trigonal AlGa2Pt2 in No. 164, Sn_Ga, 1 in 18; r2SCAN-L (remark: doubtful: it includes the strain energy of another functional's geometry); energy of substitution: 0.73 eV
monoclinic BLaS3 in No. 12, Si_B, 1 in 8; PET-OMAD-S (machine-learned potential); energy of substitution: -0.11 eV
B20 cobalt monosilicide, Mo_Co, 1 in 16; optB86b-vdW (remark: doubtful: it includes the strain energy of another functional's geometry); energy of substitution: 1.86 eV
wurtzite boron monophosphide, Co_B, 1 in 24; PBEsol; energy of substitution: 2.38 eV
cubic Ag3KSe4Zr in No. 215, S_Se, 1 in 16; PBEsol; energy of substitution: -0.26 eV
tetragonal Al2HfNb2 in No. 127, Ge_Al, 1 in 12; PET-MAD-S 1.6 (machine-learned potential); energy of substitution: -1.04 eV
tetragonal Ru3V2Zn in No. 123, Au_Ru (next to 6 Ru and 8 V), 1 in 12; HSE06; energy of substitution: 1.73 eV
epsilon-iron monosilicide in No. 198, Mo_Si, 1 in 16; r2SCAN (remark: doubtful: the cells may be in different spin or electronic states, so their differences needn't come from the stated change); energy of substitution: 1.55 eV
tetragonal InIr4Se8 in No. 119, Ru_Ir, 1 in 8; MACE-MPA-0 (machine-learned potential); energy of substitution: 0.30 eV
Ba6Mg7 in R-3m, Pb substituting for Mg (3-fold site), 1 in 14; GAM (remark: doubtful: it includes the strain energy of another functional's geometry); energy of substitution: -0.51 eV
tetragonal Ag2Li2S4Ti in No. 121, titanium-site vanadium, 1 in 4; HSE06; energy of substitution: 1.55 eV
cubic CrIr7 in No. 225, Ni_Cr, 1 in 4; PBEsol; energy of substitution: 0.63 eV
tetragonal AuGa4Pd3Sr2 in No. 115, In_Ga (site 1 of 3), 1 in 16; rVV10 (remark: doubtful: it includes the strain energy of another functional's geometry); energy of substitution: 0.25 eV
orthorhombic Mo3S6Se2V in No. 44, Te_Se, 1 in 4; HSE06+D3(BJ); energy of substitution: 0.72 eV
monoclinic AlN7Sc5Y in No. 8, P_N (site 2 of 7), 1 in 14; r2SCAN; energy of substitution: 2.16 eV
chalcopyrite silver aluminum ditelluride, Sn_Te, 1 in 16; AM05 (remark: doubtful: it includes the strain energy of another functional's geometry); energy of substitution: 2.02 eV
tetragonal Bi3La4Te in No. 139, Ge_Bi (site 1 of 2), 1 in 12; r2SCAN+rVV10; energy of substitution: 0.50 eV
tetragonal Hf4N4Zr in No. 87, Na_Hf, 1 in 16; r2SCAN; energy of substitution: 2.12 eV
orthorhombic Ge4Pt3Sr2Zn in No. 21, In_Ge (site 3 of 3), 1 in 12; BEEF-vdW (remark: doubtful: it includes the strain energy of another functional's geometry); energy of substitution: 0.18 eV
monoclinic BrCoTe in No. 8, I_Te, 1 in 12; r2SCAN+rVV10; energy of substitution: 0.09 eV
rhombohedral Al5In3P8 in No. 160, Ti_Al (site 4 of 5), 1 in 20; PBEsol; energy of substitution: 0.90 eV
chalcopyrite ZnGeAs2 in I-42d, Si substituting for Ge, 1 in 10; r2SCAN+D3(BJ); energy of substitution: -0.21 eV
D019 Ti3In in P63/mmc, Sn substituting for Ti, 1 in 18; N12; energy of substitution: -0.27 eV
β-GaSe in P63/mmc, Co substituting for Se, 1 in 16; HSE06+D3(BJ) (remark: doubtful: it includes the strain energy of another functional's geometry); energy of substitution: 3.45 eV